First-principles data

RPBE//r2SCAN+rVV10 gives a monoclinic HfO₂(001) surface, aminated to give 3.8 bridging NH₂ and 3.8 bridging OH per nm², onto which 1.9 HCl per nm² have been adsorbed (simulation cell with a 1.05 nm² cross-section parallel to the surface) (remark: a rebuilt layer, which a real surface needn't reach; the starting surface has a lower form) a vacuum potential energy step change from the unmodified surface, relative to the deep-slab potential of -0.57 eV.
RPBE//r2SCAN+rVV10 gives Si(111), with one Cl on each top Si atom, after replacing 7.8 Cl per nm² by F (1.15 nm² cell) (remark: r2SCAN+rVV10 missed its lab check on level shifts) a vacuum potential energy step change from the unmodified surface, relative to the deep-slab potential of 0.77 eV.
rev-vdW-DF2//r2SCAN+rVV10 predicts that OH-bearing a-SiO₂ + 4.1 HCl(ads)/nm² in a rearranged geometry (simulation cell with a 1.45 nm² cross-section parallel to the surface) (remark: a rebuilt layer, which a real surface needn't reach; one patch of a glass that a learned potential made) has a vacuum potential energy step change from the unmodified surface, relative to the deep-slab potential of 0.51 eV.
RPBE//r2SCAN+rVV10 gives HCl-adsorbed β-Si₃N₄(101̄0) (4.5 molecules/nm², initially bare) (simulation cell with a 1.32 nm² cross-section parallel to the surface) (remark: a rebuilt layer, which a real surface needn't reach) a vacuum potential energy step change from the unmodified surface, relative to the deep-slab potential of -0.46 eV.
rev-vdW-DF2//r2SCAN+rVV10 gives hydroxylated anatase TiO₂(001) (4.7 terminal OH nm⁻²) after exchange of 4.7 OH nm⁻² for Br (simulation cell with a 1.28 nm² cross-section parallel to the surface) a vacuum potential energy step change from the unmodified surface, relative to the deep-slab potential of 0.61 eV.